Calculations on La6Ir3Ag [P21/m] with r2SCAN yield a bulk modulus of 51 GPa. Calculations on C10H7F3N2O2S [P-1] with r2SCAN+rVV10 yield a volume per atom of 10 Å^3/atom. With r2SCAN shifted to the HSE06 gap, we obtain for rock-salt lanthanum mononitride [Fm-3m] a static index of refraction (electronic only) of 3.13, an optical permittivity ε_opt of 9.78, a real refractive index (589 nm) of 2.64, an E_onset (direct absorption, α = 1/μm) of 0.97 eV, a computed absorption onset energy minus bandgap of 0.18 eV and an E_onset (direct absorption, α = 10/μm) of 1.09 eV. Calculations on CsBrF4 [Immm] with r2SCAN yield an electron band mass of 6.10 mₑ.